At the DFT (r2SCAN) level, Zr2Mn3Ni [No. 194] shows a magnetic moment per atom of 1.30 μB/atom.

At the DFT (r2SCAN) level, MgCoSnS3 [No. 62] shows a magnetic moment per atom of 0.00 μB/atom.